| formula | space group | case | theory | remark | result |
|---|---|---|---|---|---|
| C12H8N2O4 | P-1, triclinic | under an applied pressure of 4 GPa | rVV10 | - | calculated minimum direct energy gap 2.216 eV |
| NbPb2AlO6 | Amm2, orthorhombic | same cell size and shape as ScPb2NbO6 | HSE06 | - | calculated minimum direct energy gap 3.515 eV |
| Ga2In4Se5S | P3m1, trigonal | - | B1WC | - | calculated minimum direct energy gap 1.252 eV |
| Cs2HI | P4/mbm, tetragonal | (001)-plane biaxial strain: +0.5% | GGA-PBEsol | - | calculated minimum direct energy gap 2.901 eV |
| Pt4SnS10 | C2/m, monoclinic | under an applied pressure of 3 GPa | HSE06+D3(BJ) | - | calculated minimum direct energy gap 1.382 eV |
| AsFBr2 | Cm, monoclinic | - | HSE06+D3(BJ) | doubtful: it relaxed to a cell whose proportions differ from the given one's by over 8% | calculated minimum direct energy gap 4.533 eV; direction-averaged hole mass m_h (harmonic mean) 2.044 m₀ |
| ordered Al0.5Ga0.5Te | Cm, monoclinic | (001)-plane biaxial strain: -3% | TM | - | calculated minimum direct energy gap 1.661 eV |
| Ba2CaSeO6 | Fm-3m | - | LDA | - | calculated minimum direct energy gap 1.791 eV |
| Cd4SSeTe2 | I-42m, tetragonal | - | vdW-DF-C09 | - | calculated minimum direct energy gap 0.507 eV |
| CdRb2GeTe4 | I-42m, tetragonal | - | TPSSh | - | calculated minimum direct energy gap 1.505 eV |
| GaCuP2Se6 | P-31c, trigonal | - | r²SCANh | - | calculated minimum direct energy gap 1.086 eV |
| ZnPbMg2Te4 | Pm, monoclinic | - | MN12-SX | - | calculated minimum direct energy gap 2.137 eV |